1. monoclinic gallium sesquioxide, Cu substituting for Ga, at the Ga site with 6 O neighbors (average distance 2.00 Å), spin moment 2 μB in the 0 charge state and 1 μB in the -1 charge state: HSE06 hybrid DFT (remark: such barriers missed their lab check, and real ones can be far lower) nonradiative electron capture barrier in the Marcus approximation, charge state 0 before capture 0.35 eV
2. electron-impact ionization of GaH<sub>3</sub>(NH<sub>3</sub>)(g) with fragmentation (ion: GaH<sub>3</sub>⁺ as weakly associated fragments, neutral: NH<sub>3</sub>, outgoing electrons: 2): PBE0-D3(BJ)//ωB97X-D3(BJ) (remark: not checked against measurements) thermodynamic threshold energy at 0 K 10.93 eV
3. reaction Ti(N(CH3)2)* → Ti(CH3NCH2)* + H* on Si/Ti-terminated Ti5Si3(0001): r²SCAN+rVV10//rev-vdW-DF2 (remark: this method puts whole depositions too far uphill; run without spin, with rev-vdW-DF2's change with spin added; the program warned about an electronic state) ΔE<sub>rxn</sub> (species adsorbed separately) -1.66 eV
4. gaseous SiCl2(OH2), name: aquadichlorosilicon: ωB97X-D3(BJ) zero-point vibrational energy (ZPVE) 0.769 eV, lowest normal-mode frequency (harmonic) 113 cm-1, highest harmonic vibrational frequency 3823 cm-1
5. isolated Li⁰–Tc⁰ atom pair, zero of energy at infinitely separated atoms, lowest electronic state obtained: scalar-relativistic r²SCAN (remark: not checked against measurements) interaction energy ΔE<sub>int</sub> at 0.1 Å 8805.9 eV, interaction energy ΔE<sub>int</sub> at 0.125 Å 6073.4 eV, interaction energy ΔE<sub>int</sub> at 0.15 Å 4393.6 eV, interaction energy ΔE<sub>int</sub> at 0.2 Å 2567.2 eV, interaction energy ΔE<sub>int</sub> at 0.25 Å 1667.7 eV, interaction energy ΔE<sub>int</sub> at 0.3 Å 1142.8 eV
6. the reaction SiHCH2CHCH2* → CH2CHCH2* + SiH* on Si-terminated PtSi(011) (axes b < a < c): optB88-vdW//rev-vdW-DF2 (remark: not checked against measurements) ΔE<sub>rxn</sub> (species adsorbed separately) 0.35 eV
7. bare Mo(110) slab, Mo(CO)6 adsorbed on a full inhibitor layer of 1-hexyne (bound by BuCCH → C6H9* + ½ H2; 5.9 per nm²), 1.54 nm² surface unit cell: transition-state theory on optB88-vdW//r²SCAN+rVV10 (remark: not checked against measurements; with estimated vibrations) lg(k<sub>des</sub>/s⁻¹), molecular desorption, T = 150 °C 12.3
8. the reaction AlI3* → AlI2* + I* on Al-terminated γ-TiAl(110): harmonic transition-state theory on optB88-vdW//rev-vdW-DF2 (remark: the same calculation in rev-vdW-DF2 missed its lab check on barriers; it probably has a faster way to split; no saddle was found on the path; a reactant or product has no intact minimum) 300 °C reverse rate constant per site at unit coverages, log10(k/s⁻¹) 12.6
9. reaction C6H6* → cyclo[CCHCHCHCHCH]* + H* on N/Ti-terminated TiN(100): RPBE//rev-vdW-DF2 TS energy vs. gas-phase reactant 1.67 eV
10. the gas-phase dissociative electron attachment e⁻ + Zr(NEtMe)4 → Zr(NEtMe)3 + NEtMe⁻: r²SCAN-D4//ωB97X-D3(BJ) (remark: not checked against measurements) thermodynamic threshold energy at 0 K 3.03 eV
11. gas-phase reaction Al(CH3CH(CH2)CH3)2Cp → Al(CH3CH(CH2)CH3)(CH3)Cp + CH3CHCH2: r²SCAN-D4//PBE0-D3(BJ) (remark: not checked against measurements) ΔH<sub>r</sub>(T = 298 K) 80.4 kJ mol⁻¹
12. one Ru atom on an unsupported 1H-MoS<sub>2</sub> monolayer in which a single Mo is replaced with Nb: HSE06+rVV10 on r²SCAN+rVV10 geometries (remark: not checked against measurements; assumes that the spin changes freely) E<sub>b</sub> for penetration through the sheet, from the landing site 3.30 eV
13. bare W(110) slab, reaction SiMe3(OMe) → SiMe3* + OMe* (SiMe3(OMe) = methoxytrimethylsilane), 1.13 nm² surface unit cell: r²SCAN+rVV10 Si–O separation at the saddle point for the bond that breaks 1.79 Å, lower limit of the transition-state imaginary frequency 97 cm-1
14. Si<sub>2</sub>N<sub>2</sub>O (disilicon dinitride oxide) (No. 36), Cu substituting for Si, charge -1, spin 1, about C1 symmetry, nucleus: N with 2 Si at 1.69 Å and 1 Cu at 1.89 Å, 1.89 Å from the atom with the most spin: PBEsol on HSE06 geometries ¹⁴N Fermi contact hyperfine constant 18.7 MHz, b(¹⁴N) in A∥ = a + 2b 5.46 MHz, ¹⁴N quadrupole coupling constant e²qQ/h -1.64 MHz, Voronoi atomic spin population ρ 0.325 electrons
15. vacuum-separated ZrO<sub>2</sub> (112) slab containing 8 cation planes and constructed from the tetragonal structure (space group P42/nmc), indexed with a = 3.6 Å, b = 3.6 Å, c = 5.2 Å, coverage of 3 HCl per 37 Å² on each surface: one-shot HSE06 on r²SCAN+rVV10 orbitals and geometries (remark: not checked against measurements; it may have no barrier to the lower form; only metastable) surface formation energy (mean of both faces, relative to the crystal and free HCl at 0 K) -0.32 J/m2, formation energy relative to monoclinic P21/c bulk and gas-phase HCl at 0 K 5.7 meV per cation, binding energy per adsorbed HCl relative to the pristine film (negative for favorable binding) -1.478 eV
16. gaseous IrMe, name: methyliridium: binary-encounter-Bethe (BEB) theory on Hartree-Fock orbitals with an ωB97M-V threshold (remark: not checked against measurements; Hartree-Fock's electronic state may differ from DFT's) maximum total ionisation cross section by electron impact 9.48 Å², electron energy at the peak of the ionisation cross section 69 eV
17. gas-phase reaction Te(nPr)Cl → TeCl + nPr: PBE0-D3(BJ) (remark: spin-orbit coupling is treated only roughly) bond strength as the dissociation enthalpy at T = 298 K 213.5 kJ mol⁻¹, ΔS of reaction at T = 298 K and p = 1 bar 167 J/(mol K)
18. F on O's site in amorphous InGaZnO4 of low density (5.53 g/cm³), at an O site originally bonded to Ga at 1.86 Å, Zn at 1.94 Å, In at 2.32 Å, In at 2.40 Å, Fermi level at the conduction band minimum, against ½F2 and ½O2: HISS (remark: a learned potential made the glass; not checked against measurements; one site in one model) E<sub>f</sub> (q = +1) -0.39 eV, E<sub>f</sub> (q = -1) 0.43 eV
19. α-cristobalite SiO2(101) with 4.9 single silanols per nm², N atom (in C8H20MoN3; bonded to C and Mo; accepting an H bond from O; one of 2 alike) of the adsorbed product of the step O-Mo(NtBu)2(NMe2)* + NH3 → O-Mo(NtBu)2(NH2)* + HNMe2 (earlier: Mo(NtBu)2(NMe2)2 binds at O-H and loses NMe2 as HNMe2), coverage 0.61 per nm²: r²SCAN on r²SCAN+rVV10 geometries (remark: the product may have lower forms) ground-state QTAIM charge of N -1.13 e, q<sub>Bader</sub>(N) with the core hole (hole charge included) -1.05 e, number of electrons gained by the adsorbate on core-hole formation from Bader analysis, which overestimates the charge transfer 0.19, spread of initial-state N 1s binding-energy shifts over like sites (maximum minus minimum) 0.35 eV
20. hydrogen interstitial defect in a-Ga-Zn-O, Ga/Zn = 1/5, site-averaged: HSE06 (relaxed in HSE06) + transition-state theory with r²SCAN prefactors (remark: a learned potential made the glass; not checked against measurements) log10 proton-transfer rate constant (s⁻¹) at 100 °C, O–H···O → O···H–O, lowest-barrier hop, q = +1 3.6, log10 proton-transfer rate constant (s⁻¹) at 250 °C, O–H···O → O···H–O, lowest-barrier hop, q = +1 6.2, log10 proton-transfer rate constant (s⁻¹) at 400 °C, O–H···O → O···H–O, lowest-barrier hop, q = +1 7.8
21. an isolated pair of neutral Co and Se atoms, lowest electronic state found: scalar-relativistic r²SCAN relative energy E<sub>rel</sub> of the second-lowest vs. the lowest electronic configuration found at 0.3 Å 0.57 eV, relative energy E<sub>rel</sub> of the second-lowest vs. the lowest electronic configuration found at 0.35 Å 0.77 eV, relative energy E<sub>rel</sub> of the second-lowest vs. the lowest electronic configuration found at 0.4 Å 0.04 eV, relative energy E<sub>rel</sub> of the second-lowest vs. the lowest electronic configuration found at 0.45 Å 0.07 eV, relative energy E<sub>rel</sub> of the second-lowest vs. the lowest electronic configuration found at 0.5 Å 0.93 eV, relative energy E<sub>rel</sub> of the second-lowest vs. the lowest electronic configuration found at 0.9 Å 0.42 eV
22. SiF<sub>2</sub>* dissociation to SiF* + F* at the (111) surface of iridium: r²SCAN+rVV10//rev-vdW-DF2 (remark: the same calculation in rev-vdW-DF2 missed its lab check) forward activation barrier from the adsorbed reactant 1.32 eV, TS energy vs. gas-phase reactant -2.48 eV
23. gas-phase ligand exchange SiH3N(CH3)2 + Zn(C2H5)2 → SiH3CH2CH3 + Zn(N(CH3)2)(C2H5): r²SCAN-D4//ωB97X-D3(BJ) (remark: not checked against measurements) H(TS) − H(separated reactants) at 298 K on the singlet (S = 0) surface 56.6 kJ mol⁻¹
24. near-interface oxygen vacancy in a-HfO<sub>2</sub>/a-Al<sub>2</sub>O<sub>3</sub>, distance to interface 2 = 4.1 Å, in a-HfO<sub>2</sub>, Hf coordination number 3: TASK (remark: one site in one model; the glass itself may hold the carrier; the same calculation in HSE06 missed its lab check) trap energy E<sub>T</sub> − E<sub>V</sub> for the +1/0 transition, with respect to the a-HfO<sub>2</sub> valence band 4.59 eV